{"compound": "adsorbate-free Ru(0001) against model SiOCH (methylated a-SiO₂, 2.8 Si-bound CH₃ and 1.4 OH per square nanometre)", "system": "initial uptake of bis(ethylcyclopentadienyl)ruthenium after the inhibitor butanoic acid (100 Pa; a layer with a one-molecule gap in each cell wherever it stays, which leaves SiOCH with none), precursor supplied at 10 Pa", "method": "transition-state theory on r2SCAN+rVV10 (no better than guessing on published processes)", "remark": "this method missed its lab check on sticking probabilities; first steps on ideal surfaces, not a film's selectivity; one patch of a glass that a learned potential made; the slab may have a lower form; this approach missed its lab check on selectivity; uptake on Ru(0001) is rough; uptake on SiOCH may be too high", "lg of the substrate-to-substrate uptake rate ratio, Ru(0001) divided by SiOCH, T = 250 °C": 0.1}